PBE0-D3(BJ)//ωB97X-D3(BJ) run on the gas-phase dissociation SiFClI2 → SiClI2 + F (remark: not checked against measurements) finished: 0 K bond dissociation energy = 6.02 eV
ωB97M-V//ωB97X-D3(BJ) run on gas-phase dissociative ionization e⁻ + NbO(OMe)3 → NbO(OMe)2⁺ + OCH3 + 2 e⁻ (remark: not checked against measurements) finished: thermodynamic threshold energy at 0 K = 11.68 eV